First-principles data

Task: estimate the DFT (PBEsol) result for the neutral Ce vacancy in CeAgAs2 (space group P4/nmm) (32-atom cell).
Answer: density of states within about 0.4 eV of the Fermi level 1.816 states/eV per atom and largest spin moment on one atom 0.000 μB